Computed values

Calculations on the reaction AlH2I* → AlH2* + I* on Mo(110) with harmonic transition-state theory on optB88-vdW//rev-vdW-DF2 (remark: the same calculation in rev-vdW-DF2 missed its lab check on barriers) yield a log10 k_b (s⁻¹ per site, unit coverages) at 300 °C of 9.8 and a log10 of the reaction probability per incident gas molecule at 300 °C of 0.0.